## beta-Si3N4 (space group P63/m), C on N's site, on the N site with 3 Si neighbours at a mean 1.73 Å, net spin 1 μB at charge 0 and 0 μB at charge -1, in a metastable form at charge -1
DFT-HSE06 results
remark: such values missed their lab check
0 K emission peak width (FWHM) for capture of a CBM electron by the 0 charge state: 0.65 eV
emission linewidth at 0 K for hole capture by the -1 charge state: 0.63 eV

## BaIr2P2 (space group I4/mmm), r2SCAN-relaxed structure
r²SCAN + SOC results
G/A (ballistic) across (001): 0.433 ×10¹⁵ S/m²
G/A (ballistic) across (100): 0.489 ×10¹⁵ S/m²
G/A (ballistic) across (110): 0.483 ×10¹⁵ S/m²
G/A (ballistic) across (101): 0.489 ×10¹⁵ S/m²
G/A (ballistic) across (111): 0.486 ×10¹⁵ S/m²

## amorphous SiO2 with 4.1 OH per nm², carrying the product of O-H* + MoCp2H2 → O-MoH(C5H5)2* + H2, reaction MoH(C5H5)2* + H2 → MoH2(C5H5)* + CpH, 1.45 nm² cell
optB88-vdW//r²SCAN+rVV10 results
remark: not checked against measurements; from a constrained structure, not a true saddle; one patch of a glass that a learned potential made; the precursor's own reaction is doubtful; the slab has a lower form
activation energy from the adsorbed state: 1.94 eV
transition-state energy relative to the separated reactants: 1.78 eV

## bare cobalt(0001), reaction Ru(EtCp)2 → C14H17Ru* + H* (by C-H scission; Ru(EtCp)2 = bis(ethylcyclopentadienyl)ruthenium) at a full inhibitor layer of butanethiol (bound by BuSH → C4H9S* + ½ H2; 6.1 per nm²), 1.47 nm² surface unit cell
r²SCAN+rVV10 results
remark: not checked against measurements; a surface atom is drawn up, over an unknown barrier; from a constrained structure, not a true saddle
transition-state energy relative to the separated reactants: 4.35 eV
activation energy from the adsorbed state: 4.86 eV
change in transition-state energy on inhibition, inhibited minus uninhibited, most favourable site on each surface: 4.97 eV

## atomic C on the Co/Si-terminated CoSi(100) surface, 1.3 C atoms/nm², most stable site
rev-vdW-DF2 results
lowest of the three vibrational frequencies of C (host atoms fixed): 321 cm-1
middle of the three vibrational frequencies of C (host atoms fixed): 537 cm-1
wavenumber ν̃ of the highest of three localised carbon vibrations in a static lattice: 854 cm-1

## cyclo[CCH2CH2CHCHCH2CH2CH]* + O* → cyclo[CCH2CH2CHCCH2CH2CH]* + OH* on Ir(111)
r²SCAN+rVV10//rev-vdW-DF2 results
remark: the same calculation in rev-vdW-DF2 missed its lab check
E_act vs. separately adsorbed reactants: 1.37 eV

## tungsten (W) (space group Im-3m), Ag impurity
PBEsol on r²SCAN geometries results
remark: the same calculation in r2SCAN missed its lab check on differences between solutes
Q_vac (equilibrium, from the most stable site): 4.64 eV

## SiCl2I2 adsorbed on the Si-terminated (112) surface of tetragonal WSi2
detailed balance with unit sticking on rev-vdW-DF2 results
remark: this method missed its lab check on binding energies; an adsorbate has partly split
log10 k_des(200 °C) in s⁻¹: -1.2
log10 k_des(300 °C) in s⁻¹: 1.8
log10 k_des(400 °C) in s⁻¹: 3.8

## vitreous HfSiO4, reaction Hf-O + H2O → Hf-OH + H-O of one molecule with one Hf-O bond, one representative scissile bond (2.24 Å), attacked Hf centre bound to 6 O, leaving-group O bound to 1 Si and 2 Hf at 104° and 127° to the scissile bond
transition-state theory on r²SCAN+rVV10 results
remark: not checked against measurements; a learned potential made the glass; other bonds change too; may be several orders of magnitude too high; the search is unsure in glasses with a metal; the attacked bond doesn't fully break; no tunnelling or back reaction
log10 of the reaction rate per bond in s⁻¹ at 25 °C, in equilibrium with the gas at 1 bar: -5.5

## the reaction CH3CH(CH3)OH* → CH3CH(CH3)O* + H* on Rh(111) precovered with 9.9 CO per nm², 1.01 nm² cell
optB88-vdW//rev-vdW-DF2 results
remark: the same calculation in rev-vdW-DF2 missed its lab check on clean surfaces' barriers
transition-state energy relative to the adsorbed reactant: 1.44 eV
transition-state energy referenced to the vapor-phase reactant: 0.55 eV
coverage-induced shift of the transition-state energy from its clean-surface value, both relative to the gas phase: 0.61 eV

## hexagonal tantalum diboride
PBEsol + Boltzmann transport results
remark: the same calculation in r2SCAN missed its lab check
EMFP at 295 K, ∥ a (ρλ product / phonon-limited resistivity): 6.24 nm
EMFP at 295 K, ∥ c (ρλ product / phonon-limited resistivity): 6.14 nm
a-axis electron mean free path at 295 K (current-weighted average): 6.88 nm
current-weighted electron mean free path along the c axis at 295 K: 6.80 nm

## bare ruthenium(0001), MoCl5 adsorbed on a full inhibitor layer of butanal (bound by butanal → C4H7O* + ½ H2; 3.8 per nm²), 1.57 nm² surface unit cell
r²SCAN+rVV10 results
remark: it binds more strongly between the inhibitors; the adsorbed precursor is ionized, so this holds only at about one per cell
shortest Cl–H distance between the molecule and an inhibitor (Cl in the molecule, H in the inhibitor): 2.59 Å
h(Mo) of the precursor above the uppermost heavy atom of the unperturbed layer: 2.0 Å
Bader net charge of the adsorbate: -0.69 e